## cubic yttrium oxide (Ia-3, no. 206), aluminum-hydrogen pair (Al(Y)–H(i)), charge 0, spin 1/2, on the Y site with 6 O at a mean 2.28 Å, about C1 symmetry, nucleus: Y with 6 O at 2.20 to 2.46 Å, 3.97 Å from the atom with the most spin
r²SCAN on HSE06 geometries results
remark: this charge is never the stable one; the isotropic part lacks core polarization
isotropic hyperfine constant a of yttrium-89: -18.5 MHz
axial component b of the ⁸⁹Y hyperfine tensor (where A∥ = a + 2b): -2.50 MHz